Simulation summary

Task: estimate the r2SCAN result for the Pt-Ag-Ti-Cu compound Pt4AgTi3Cu2 in Pmmm (remark: doubtful: the cell and its end members may not have kept one structure).
Answer: energy of mixing from Pt4AgCu5 and Pt4AgTi5 in the Pmmm structure -102.0 meV/atom